First-principles data

B3LYP run on As1 B4 P1 Sb2 [Amm2, No. 38], biaxially strained by -1.5% in the (010) plane (remark: doubtful: the k-points may have missed a band edge, or a crossing of bands) finished: computed E_g = 1.84 eV
WC run on As1 Ba1 Fe2 P1 [I4mm, No. 107], ε_[100] = +1.5%, uniaxial finished: computed E_g = 0.00 eV
HSE06 run on Rb2AsOF5 [I4mm], +0.5% biaxial strain in the (110) plane finished: computed E_g = 5.47 eV
PBEsol run on As1 In2 N1 [P4/mmm, No. 123], 8 GPa finished: computed E_g = 0.00 eV
r2SCAN+rVV10 run on Ca2Ru2GaSi [P4mm] finished: computed E_g = 0.00 eV
PBEsol0 run on ordered Zr0.5Ti0.5S2 [P-3m1, No. 164], biaxially strained by -0.75% in the (0001) plane finished: computed E_g = 1.61 eV
HSE06 run on As1 Mo2 Sc4 Te1 [Cmmm, No. 65] finished: computed E_g = 0.00 eV
HSE12s run on Ge1 Hf1 Ti1 [Ima2, No. 46] finished: computed E_g = 0.00 eV
r2SCAN-L run on Ca3 Cd1 [Pm-3m, No. 221] finished: computed E_g = 0.00 eV
B3LYP run on Ag2ZnGeSeS3 [Cm] finished: computed E_g = 1.70 eV
r2SCAN+SOC run on Cu1 Ir3 [Pmmm, No. 47] finished: computed E_g = 0.00 eV
HSE06 run on Al1 Ti1 [Cmme, No. 67] finished: computed E_g = 0.00 eV [experiment: Al1 Ti1 (phase not stated): band gap = 0 eV (metallic, no gap)]
WC run on VPt [P4/mmm], -2% biaxial strain in the (001) plane finished: computed E_g = 0.00 eV
BLYP run on BaZrAsPO8 [Cm], -2.4% biaxial strain in the (001) plane finished: computed E_g = 4.04 eV
LDA (VWN) run on Cs1 Pb1 Sb1 [P63mc, No. 186] finished: computed E_g = 0.44 eV
r2SCAN run on MgIr3 [Imm2], -2.25% biaxial strain in the (001) plane finished: computed E_g = 0.00 eV
HSE06 run on Ca1 In1 O1 Sr2 [P4/mmm, No. 123] finished: computed E_g = 0.00 eV
HSE06 run on Au1 Ge1 La2 [Fm-3m, No. 225], at the lattice parameters of La2ZnGe finished: computed E_g = 0.00 eV
PBEsol run on LaIrCoO6 [P312] finished: computed E_g = 0.00 eV
HSE06 run on InGa3Sb4 [R3m] finished: computed E_g = 0.34 eV [experiment: Ga0.75In0.25Sb (alloy, F-43m): band gap = 0.5 eV (polycrystal, 300 K, electrical and optical)]
PBE0 run on Sn3Ge3S2Te4 [Cm] (remark: doubtful: the cells may differ in a second way, such as a distortion that only some of them made, so their differences needn't come from the stated change) finished: computed E_g = 1.07 eV
r2SCANh run on 6H-ZnS, 4.5 GPa finished: computed E_g = 3.68 eV [experiment: ZnS (6H, P63mc) at ambient pressure: band gap = 3.84 eV]
PBEsol run on Se2 Si1 [I-42d, No. 122], at the lattice parameters of SiS2 finished: computed E_g = 1.29 eV [experiment: unstrained Se2 Si1 (phase not stated): band gap = 2.4 eV]
HSE12 run on Mg2Si [P-62m] finished: computed E_g = 0.00 eV [experiment: Mg2Si (cubic): band gap = 0.78 eV (indirect)]